{"formula": "Y₃CuSnS₇", "sg": "P6₃, No. 173", "case": "(101̄2) slab", "xc": "DFT-r2SCAN", "remark": "may be polar", "surface energy per unit area [J/m2]": 0.7}
{"formula": "silver niobium oxide", "sg": "Pmc2₁, No. 26", "case": "(011) slab", "xc": "DFT-r2SCAN", "surface energy per unit area [J/m2]": 0.8}
{"formula": "TlTa3O8F2", "sg": "Cmmm", "case": "(110) surface", "xc": "DFT-r2SCAN", "remark": "may be polar", "surface energy per unit area [J/m2]": 1.1}
{"formula": "ZnMnMo₃O₈", "sg": "P6₃mc, No. 186", "case": "(101̄0) slab", "xc": "r²SCAN+U", "surface energy per unit area [J/m2]": 1.4}
{"formula": "TlNbI3Br2Cl", "sg": "P1", "case": "(021) surface", "xc": "r²SCAN+rVV10", "surface energy per unit area [J/m2]": 0.2}
{"formula": "BaPt₃Zn₂", "sg": "P6/mmm, No. 191", "case": "(112̄1) slab", "xc": "r²SCAN+rVV10", "surface energy per unit area [J/m2]": 1.4}
{"formula": "CuTi₃S₆", "sg": "R3̄, No. 148", "case": "(21̄1̄6) slab", "xc": "DFT-r2SCAN", "surface energy per unit area [J/m2]": 0.4}
{"formula": "RbNi₂P₂", "sg": "C2/m, No. 12", "case": "(001) slab, spin polarisation off", "xc": "DFT-r2SCAN", "surface energy per unit area [J/m2]": 0.4}
{"formula": "ZnMnS₂", "sg": "Pna2₁, No. 33", "case": "(110) slab", "xc": "DFT-r2SCAN", "surface energy per unit area [J/m2]": 0.5}
{"formula": "MoSi₂N₄", "sg": "P6₃/mmc, No. 194", "case": "(0001) slab", "xc": "r²SCAN+rVV10", "surface energy per unit area [J/m2]": 0.2}
{"formula": "MgGa₁₁Nb₃O₂₄", "sg": "Cm, No. 8", "case": "(010) slab", "xc": "DFT-r2SCAN", "surface energy per unit area [J/m2]": 1.4}
{"formula": "Na₂YScSeS₃", "sg": "R3m, No. 160", "case": "(112̄0) slab", "xc": "DFT-r2SCAN", "surface energy per unit area [J/m2]": 0.8}
{"formula": "Tl₂ZnSiTe₄", "sg": "I4̄2m, No. 121", "case": "(100) slab", "xc": "DFT-r2SCAN", "surface energy per unit area [J/m2]": 0.2}
{"formula": "AgZn₂AuO₄", "sg": "C2/m, No. 12", "case": "(101) slab", "xc": "DFT-r2SCAN", "remark": "may be polar", "surface energy per unit area [J/m2]": 0.9}
{"formula": "Sn₂SbTe₃", "sg": "P3̄m1, No. 164", "case": "(101̄0) slab", "xc": "DFT-r2SCAN", "surface energy per unit area [J/m2]": 0.1}
{"formula": "C40 NbSi2", "sg": "P6222", "case": "(10-13) surface", "xc": "DFT-r2SCAN", "surface energy per unit area [J/m2]": 2.4}